DFT results

Q: What does r²SCAN+rVV10 give for the CoSi<sub>2</sub>(110)/ML MoTe<sub>2</sub> contact?
A: The unrelaxed work of adhesion is 0.872 J m-2, the vertical separation d<sub>z</sub> at the interface is 2.62 Å, the WF of the contact is 5.09 eV and the vacuum level with the sheet relative to that without it is -0.928 eV.

Task: estimate the r²SCAN+rVV10 result for the Fe(110)/ML SnS<sub>2</sub> contact (remark: the sheet didn't stay whole).
Answer: unrelaxed work of adhesion 4.28 J m-2, vertical separation d<sub>z</sub> at the interface 1.78 Å, WF of the contact 4.99 eV and vacuum level with the sheet relative to that without it 0.371 eV

Task: estimate the r²SCAN+rVV10 result for monolayer InSe on NiTe2.
Answer: unrelaxed work of adhesion 0.250 J m-2, vertical separation d<sub>z</sub> at the interface 3.46 Å, WF of the contact 4.65 eV and vacuum level with the sheet relative to that without it -0.0488 eV

Task: estimate the r²SCAN+rVV10 result for the Fe(110)/ML InSe contact (remark: the sheet didn't stay whole).
Answer: unrelaxed work of adhesion 2.06 J m-2, vertical separation d<sub>z</sub> at the interface 2.18 Å, WF of the contact 5.09 eV and vacuum level with the sheet relative to that without it -0.222 eV